DFT results

Al1 Ga2 P1 Sb2 (P1), V_{Ga} (q = 0) defect (site 3 of 4), vs. pure elements, 36 atoms/cell; PET-OMAD-S (machine-learned potential); ΔEf: 2.27 eV
Ga6 N1 Ti10 (P3̄1m), Bi_{Ti} defect (site 2 of 3), 1/20 substitution; HSE06; average DOS within approximately ±0.4 eV of the Fermi level: 0.571 states/eV per atom
LaY4Se5 (R-3m), (11-20) surface, 8.1 Å film; PBEsol; surface formation energy: 0.99 J/m²
As1 Cr2 (P4/nmm), (001) facet, film 18.7 angstroms in thickness; LDA (remark: doubtful); net magnetic moment μ: 0.33 μ_B/atom